r²SCAN run on amorphous InGaZnO4 (cooled at 270 K/ps), Zn atom (bonded to 4 O and 1 H; to 4 O without the defect; 1.71 Å from the defect) at interstitial H (charge -1; as H on metal; nearest metals Zn at 1.7 Å, Zn at 1.7 Å, Zn at 2.4 Å, Zn at 2.5 Å and Zn at 3.0 Å) (remark: not checked against measurements; a learned potential made the glass; usually not the lowest form at this charge; without the cell's charged background, about 0.2 eV higher per unit of positive charge; with the core hole its sign may differ) finished: initial-state Zn 1s binding-energy shift (relative to its element's mean in the defect-free film) = -0.03 eV, initial-state Zn 1s binding-energy shift (relative to the same atom without the defect) = 0.19 eV